Mo6Ta9V in Cm, close pair / MS-PBEl (remark: doubtful: it includes the strain energy of another functional's geometry) / energy change ΔE on forming the pair from isolated defects: -0.050 eV
Ru6Ti5W, (001)-cut slab, about 13 Å thick ({110} on the underlying cubic axes) / optB88-vdW / D(E) averaged from about 0.2 eV below to about 0.2 eV above EF: 0.649 states/eV per atom
CdHg3S4 in Pm-3m / RPA@r2SCAN / formation enthalpy: -0.3 eV/atom
Zn6TeSe5 in C2 / Stillinger-Weber (force field) / S-wave velocity of the polycrystalline material: 2.132 km/s / Debye characteristic temperature from elastic data: 252.6 K
GaPt2SbTi2 in I-42d / r2SCAN / unit cell dimension a: 6.087 angstrom / c-axis length: 12.15 angstrom / ρ_calc: 9.995 g/cm3 / ⟨dNN⟩: 2.585 angstrom / minimum interatomic distance: 2.561 angstrom
Y2Cu2Ga in Cmmm, (110) surface, 11.6 Å film / SG4 / vacuum work function: 3.0 eV
GaHfRh2 in I4/mmm, platinum atom occupying a rhodium lattice site, 1 in 16 / r2SCAN / D(E) averaged from about 0.4 eV below to about 0.4 eV above EF: 0.287 states/eV per atom
PtNiZn3 in C2/c, (010) surface, 13.6 Å film / HSE06 / calculated band gap Eg: 0.0 eV
LaPdSn2 in Cmcm / HSE06 / D(E) averaged from about 0.2 eV below to about 0.2 eV above EF: 0.367 states/eV per atom
Hg3MgTe5Zn in R3m / PBEsol / lowest zone-center optical phonon frequency (negative if imaginary): 16.91 cm⁻¹
Ge2Pt5(100) surface in C2/c, 10.7 Å film / r2SCAN / vacuum work function: 5.0 eV
SSn2Te in Pmc2_1 / r2SCAN / bulk elastic modulus: 22 GPa